DFT results

Within DFT-r2SCAN, a Ga atom (bonded to 4 O; 2.37 Å from the defect) at interstitial H (charge -1; as a hydroxyl; nearest metals Ga at 2.4 Å, Zn at 2.7 Å, In at 2.7 Å, In at 2.9 Å and Ga at 2.9 Å) in low-density a-InGaZnO4 (ρ = 4.75 g/cm³) (remark: not checked against measurements; a learned potential made the glass; it may ionize in a larger cell; metals trap two of the electrons, and in HSE06 such forms are almost never as stable as charge +1; without the cell's charged background, about 0.2 eV higher per unit of positive charge; with the core hole its sign may differ) is found to have a Ga 1s XPS binding energy shift (initial-state approximation) referenced to the mean of all Ga sites in the defect-free film of -0.16 eV and a defect-induced initial-state shift in the Ga 1s binding energy of the same atom of -0.01 eV.